| Compound | Space group | System | Theory | Remark | Result |
|---|---|---|---|---|---|
| amorphous oxide with a metal composition of In:Ga:Zn = 3:1:2 | - | O atom (neighbours Ga at 1.79 Å (which has 4 O), Zn at 1.94 Å (4 O), Zn at 2.05 Å (4 O)), defect-free, quenched sample 4 | LAK ΔSCF on r²SCAN geometries | not checked against measurements; a learned potential made the glass | EB(O 1s) − ⟨EB(O 1s, defect-free film)⟩ 0.11 eV |
| amorphous SiO2 surface bearing 4.1 OH groups per nm² | - | reaction O-H* + SiPh(OMe)3 → O-SiPh(OMe)2* + MeOH (first ligand exchange), 1.45 nm² cell | r²SCAN+rVV10 | one patch of a glass that a learned potential made | zero-point correction to Ea from the adsorbed state -0.08 eV; ZPE(TS) − ZPE(separated reactants) -0.06 eV; ZPE(adsorbed state before reaction) − ZPE(separated reactants) 0.02 eV; ZPE correction to the reaction energy, separated reactants → separated products -0.03 eV |
| monoclinic HfO2 | P2_1/c, #14 | C_O center, on the O site with 4 Hf neighbours at a mean 2.20 Å, net spin 1 μB at charge +1 and 0 μB at charge 0, in a metastable form at charge +1 | DD-r²SCAN | one charge is never the lowest (negative U); such barriers missed their lab check, and real ones can be far lower | classical thermal barrier for electron capture from the 1D configuration-coordinate model, starting charge state +1 0.96 eV; Marcus barrier for electron capture in charge state +1 0.80 eV |
| BuPO3H2 adsorbed on Si0.5Ge0.5(100)-(2×1), with one H on each dimer atom | - | coverage 0.41 per nm², reacted: split into C4H10PO3 (on Si) and H (on Ge), 1 O-H bond opened | rev-vdW-DF2//r²SCAN+rVV10 | not checked against measurements; one random arrangement of the alloy; other products may be lower | reactive adsorption energy relative to the gas-phase molecule (negative = exothermic) -1.04 eV |